Q: What does optB88-vdW//r2SCAN+rVV10 give for the reaction O-H* + InCp → O-In* + CpH (InCp = (cyclopentadienyl)indium) on OH-terminated amorphous SiO2 (4.1 OH nm⁻²) (1.45 nm² cell) (remark: r2SCAN+rVV10 missed its lab check on barriers; one patch of a glass that a learned potential made; the slab has a lower form)?
A: The saddle-point energy relative to the isolated reactants is -0.19 eV.